DFT results

Task: estimate the r2SCAN result for LaSc2S4Br (P4/mmm) (shear strain of +4.5% between the [001] and [100] directions) (remark: doubtful).
Answer: mean electronic relative permittivity 5.314 and long-wavelength refractive index (mean over directions) 2.305

Task: estimate the PBEsol result for hawleyite (CdS) (P = 8 GPa) (remark: doubtful).
Answer: mean electronic relative permittivity 6.303 and long-wavelength refractive index (mean over directions) 2.511
When CdS (hawleyite, F-43m) at ambient pressure is measured, the refractive index is 2.5 (at 589 nm). When CdS (zincblende, F-43m) at ambient pressure is measured, the electronic permittivity is 5.27.